When MoPt2Zr3 (P4/mmm) is calculated with PET-OMat-S (machine-learned potential), the cell volume per atom is 19 Å³ per atom.
When H6Rb2Sn (Fm-3m) is calculated with HSE06 (remark: doubtful: it includes the strain energy of another functional's geometry), the formation energy is 0.0 eV/atom.
We ran PBEsol on AlAuO2 (Pna2_1) and found that its cell volume per atom is 15 Å³ per atom.
We ran r2SCAN on CuHf4Rh (P4/mmm) and found that its density of electronic states g(E) within roughly 0.2 eV on either side of the Fermi level is 0.559 states/eV per atom, its directionally averaged bare plasma frequency is 3.816 eV, its intraband plasma energy for polarisation parallel to the basal plane is 4.255 eV, its intraband plasma energy for polarisation parallel to the c axis is 2.734 eV, its bulk resistivity × MFP, directional mean is 15.36 10⁻¹⁶ Ω m² and its ρ0λ within the basal plane is 12.45 10⁻¹⁶ Ω m².
We ran PET-OMat-S (machine-learned potential) on AlHfPtRh (I-4m2) (remark: without LO-TO splitting) and found that its maximum zone-center phonon frequency (no LO-TO splitting) is 279 1/cm.
We ran EAM (force field) on L11 PtAg (R-3m) and found that its cell volume per atom is 15 Å³ per atom.
When CaF4Hg (P4/mmm) is calculated with PBEsol (remark: without LO-TO splitting), the maximum zone-center phonon frequency (no LO-TO splitting) is 375 1/cm.
When Ag2Au4Y (I4/mmm) is calculated with PET-MAD-S 1.6 (machine-learned potential), the Hill shear modulus is 25.31 GPa, the modulus of elasticity (Hill average) is 70.47 GPa, the single-crystal elastic constant C11 is 145.3 GPa, the single-crystal elastic constant C12 is 99.85 GPa, the single-crystal elastic constant C13 is 78.45 GPa and the single-crystal elastic constant C33 is 177.4 GPa.
We ran PBEsol on CaEr2S3 (P-3m1) and found that its cell volume per atom is 21 Å³ per atom.
When BeCdP4Pb2 (I-4) is calculated with r2SCAN, the formation energy is 0.0 eV/atom.
When Hf3PtS3Se5 (P3m1) (+1% biaxial strain in the (0001) plane) is calculated with r2SCAN+rVV10, the frequency of the lowest Γ-point optical mode (negative values denote imaginary frequencies) is 16.38 1/cm.
We ran PBEsol on Be2Cd2SSe3 (P3m1) and found that its formation energy is -0.6 eV/atom.